Computed values

formula; symmetry; case; functional; remark; result; lab value
Ta3Mo5; Pmmm; +1.5% biaxial strain in the (010) plane; GGA-PBEsol; -; volume 16.4 Å³ per atom; -
GeN4Si2; Pm; (100) biaxial strain, ε = -0.75%; GGA-PBE; doubtful; m_h* (harmonic average over directions) 1.280 m₀; -
Cd2SeTe2Zn; Imm2; strained +6.75% in shear between [010] and [001]; r2SCAN meta-GGA; -; computed direct band gap 1.212 eV; -
Co2AgAl intermetallic; P-6m2; -; MACE-MPA-0 (machine-learned potential); -; volume 13.4 Å³ per atom; -
Al3C2F; P-4m2; -; GGA-PBEsol; -; density of states within about 0.2 eV of the Fermi energy 0.140 states/eV per atom; -
ordered Si0.5Ge0.125Sn0.375; Cm; +2% axial strain in the [100] direction; GGA-PBEsol; -; "density of states within about 0.2 eV of the Fermi energy 0.040 states/eV per atom; E_strain 3.054 meV/atom; uniaxial tensile stress (negative in compression) 1.931 GPa"; -
KFeSe2; C2/c; -; GGA-PBE; not the ground state; "cell parameter a 7.337 angstrom; lattice parameter b 11.69 angstrom; cell length c 5.600 angstrom; volumetric mass density 3.784 g/cc; nearest-neighbor distance averaged over all atoms 2.618 angstrom; conventional unit cell angle β 112.5 °"; -
indium oxide In2O3; Pnma; -; GGA-PBEsol; -; computed energy band gap 0.31 eV; In2O3 (cubic, Ia-3): band gap 2.8 eV (direct)